{"formula": "gas-phase dissociative ionization e⁻ + SnMe(OH)2 → SnMe(OH) + OH⁺ + 2 e⁻", "xc": "B2GP-PLYP-D3(BJ)//ωB97X-D3(BJ)", "remark": "not checked against measurements", "thermodynamic threshold energy at 0 K [eV]": 15.30}
{"formula": "gas-phase electron-impact dissociative ionization e + Al(OAc)₂ → Al(OAc)⁺ + OAc + 2e", "xc": "r2SCAN-D4//ωB97X-D3(BJ)", "remark": "not checked against measurements", "thermodynamic threshold energy at 0 K [eV]": 11.51}
{"formula": "the gas-phase dissociative ionization e⁻ + SiBr(NMe2)2 → SiBr(NMe2)⁺ + NMe2 + 2 e⁻", "xc": "ωB97M-V//ωB97X-D3(BJ)", "remark": "not checked against measurements", "thermodynamic threshold energy at 0 K [eV]": 10.35}
{"formula": "gas-phase ion-pair formation e⁻ + Zn(OMe)2 → Zn(OMe)⁻ + OCH3⁺ (rearranged) + e⁻", "xc": "PBE0-D3(BJ)//ωB97X-D3(BJ)", "remark": "not checked against measurements", "thermodynamic threshold energy at 0 K [eV]": 9.06}
{"formula": "gas-phase DEA reaction RhOBr + e⁻ → RhO + Br⁻", "xc": "B2GP-PLYP-D3(BJ)//ωB97X-D3(BJ)", "remark": "not checked against measurements", "thermodynamic threshold energy at 0 K [eV]": -0.40}
{"formula": "gas-phase electron-impact dissociative ionization e + CF₃CH=CHF → CF₃CHCH⁺ + F + 2e", "case": "parent molecule: (E)-1,3,3,3-tetrafluoropropene", "xc": "B2GP-PLYP-D3(BJ)//ωB97X-D3(BJ)", "remark": "this method's mean absolute error is over its lab check's limit", "thermodynamic threshold energy at 0 K [eV]": 14.54}
{"formula": "the gas-phase dissociative electron attachment e⁻ + ZnH(NH2) → Zn(NH2)⁻ + H", "xc": "B2GP-PLYP-D3(BJ)//ωB97X-D3(BJ)", "remark": "not checked against measurements", "thermodynamic threshold energy at 0 K [eV]": 2.22}
{"formula": "reaction WCl₄Br(g) + e⁻ → WCl₄⁻(g) + Br(g)", "xc": "B2GP-PLYP-D3(BJ)//ωB97X-D3(BJ)", "remark": "not checked against measurements", "thermodynamic threshold energy at 0 K [eV]": 0.23}
{"formula": "ionizing collision of an electron with a free GeHF₂Cl molecule producing GeHFCl + F⁺ + 2e", "xc": "B2GP-PLYP-D3(BJ)//ωB97X-D3(BJ)", "remark": "not checked against measurements", "thermodynamic threshold energy at 0 K [eV]": 22.75}
{"formula": "gas-phase dissociative ionization e⁻ + SnMe3(iPr) → SnMe2(iPr) + CH3⁺ + 2 e⁻", "xc": "r2SCAN-D4//ωB97X-D3(BJ)", "remark": "not checked against measurements", "thermodynamic threshold energy at 0 K [eV]": 12.82}
{"formula": "the gas-phase dissociative electron attachment e⁻ + SiH2BrI → SiH2I + Br⁻", "xc": "PBE0-D3(BJ)//ωB97X-D3(BJ)", "remark": "not checked against measurements", "thermodynamic threshold energy at 0 K [eV]": 0.53}
{"formula": "gas-phase dissociative ionization e⁻ + Me2CO → CH3CO + CH3⁺ + 2 e⁻", "case": "parent molecule: acetone", "xc": "r2SCAN-D4//ωB97X-D3(BJ)", "thermodynamic threshold energy at 0 K [eV]": 13.45}
{"formula": "gas-phase ion-pair formation e⁻ + Ga(acac)3 → Ga(acac)2⁺ + acac⁻ + e⁻", "case": "acac: acetylacetonato", "xc": "B2GP-PLYP-D3(BJ)//ωB97X-D3(BJ)", "remark": "not checked against measurements", "thermodynamic threshold energy at 0 K [eV]": 6.07}
{"formula": "gas-phase dissociative electron attachment e⁻ + CF2=CFCH=CH2 → CH2CCFCF2⁻ + H", "case": "parent molecule: 1,1,2-trifluoro-1,3-butadiene", "xc": "B2GP-PLYP-D3(BJ)//ωB97X-D3(BJ)", "remark": "not checked against measurements", "thermodynamic threshold energy at 0 K [eV]": 3.02}
{"formula": "ionizing collision of an electron with a free SnFBr molecule producing SnBr + F⁺ + 2e", "xc": "PBE0-D3(BJ)//ωB97X-D3(BJ)", "remark": "not checked against measurements", "thermodynamic threshold energy at 0 K [eV]": 22.34}
{"formula": "the gas-phase ion-pair formation e⁻ + TiCl3(OiPr) → TiCl3⁻ + OiPr⁺ (rearranged) + e⁻", "xc": "ωB97M-V//ωB97X-D3(BJ)", "remark": "not checked against measurements", "thermodynamic threshold energy at 0 K [eV]": 7.34}